DFT results

| crystal | symmetry | method | remark | formation energy [eV atom⁻¹] |
|---|---|---|---|---|
| hexagonal ordered W0.2Mo0.8C | P-6m2 | optB86b-vdW | - | -0.23 |
| trigonal Sr2CN2F2 | P-3m1 | GGA-PBEsol | - | -2.20 |
| trigonal ordered Hf0.75Ti0.25P | P3m1 | BLYP | - | -1.21 |
| cubic Bi3Ni4In4Sb | P-43m | SOGGA | - | -0.09 |
| RuCuAl | Cmcm | GGA-PBEsol | - | -0.15 |
| tetragonal Ga4InAuY | P4/mmm | AM05+SOC | doubtful: it includes the strain energy of another functional's geometry | -0.37 |
| cubic W2VHf | F-43m | HSE | - | 0.15 |
| tetragonal BiZrY | I4/mmm | WC | - | -0.64 |
| trigonal Co5TiS6 | P-31m | WC | doubtful: it includes the strain energy of another functional's geometry | -0.58 |
| rhombohedral ordered IrBiSe0.25S0.75 | R3 | PET-MAD-S 1.6 (machine-learned potential) | - | -0.34 |
| Mg2NF | R-3m | r²SCAN | - | -1.92 |
| triclinic RuSn4P4 | P1 | LAK | doubtful: it includes the strain energy of another functional's geometry | -0.10 |
| monoclinic ordered In0.5Al0.25Ga0.25Se | Cm | r²SCAN | - | -0.69 |
| hexagonal Hf2ScB6 | P6/mmm | r2SCAN+D3(BJ)-ATM | - | -1.07 |
| orthorhombic In3VO4Cl4 | Fmm2 | r2SCAN+D3(BJ) | - | -1.82 |
| monoclinic AlB3Sb2As2 | Cm | rSCAN | doubtful: it includes the strain energy of another functional's geometry | 0.23 |
| hexagonal NaKTe | P-62m | GGA-PBEsol | - | -0.97 |
| tetragonal CrBa2O4 | I4/mmm | r²SCAN | - | -2.70 |
| rhombohedral Al3FeTiZr | R3m | r²SCAN | doubtful | -0.44 |
| monoclinic Cd2PbSeS2 | Cm | LDA | doubtful: it includes the strain energy of another functional's geometry | -0.48 |
| trigonal RuTa2 | P-3m1 | LDA | - | -0.29 |
| BAl3N3P | Amm2 | PET-OMat-S (machine-learned potential) | - | -0.95 |
| BaZnBO3F | P-6 | SevenNet-l3i5 (machine-learned potential) | - | -2.59 |
| trigonal ordered AlP0.5As0.375Sb0.125 | P3m1 | GGA-PBEsol | - | -0.43 |
| rhombohedral PtKCsH2 | R3m | LDA | - | -0.34 |
| tetragonal strontium thiogallate (SrGa2S4) | I422 | PET-OMat-S (machine-learned potential) | - | -1.14 |
| rhombohedral ordered In0.6Al0.4P0.4As0.6 | R3m | r²SCAN | - | -0.47 |
| tetragonal Pt4Cr | I4/m | SevenNet-l3i5 (machine-learned potential) | not the ground state | -0.19 |
| orthorhombic Ag3Cu3Pt2La4 | Fmm2 | WC | doubtful: it includes the strain energy of another functional's geometry | -0.40 |
| monoclinic InYK2O4 | P2/m | SevenNet-0 (machine-learned potential) | - | -2.18 |
| TiWC | Cm | PET-OMAD-S (machine-learned potential) | - | -0.53 |
| tetragonal AlHfC2 | P4/mmm | GGA-PBEsol | - | -0.07 |